Calculated properties

r²SCAN+rVV10 gives the band of the bend of OH bonded to Si (mixed with the Si-O stretch of OH bonded to Si; 3 modes per cell) at the reacting site after the step O-H* + O-HfCl3* → (O)2HfCl2* + HCl (earlier: HfCl4 binds at O-H and loses Cl as HCl) on amorphous SiO2 surface carrying 4.1 × 10¹⁴ OH/cm² (1.5 nm² cell) (remark: one small patch, and a learned potential made the glass; the product may have lower forms; less sure, as it couples to atoms that were held) a weight of the assigned motion in the band of 56 %.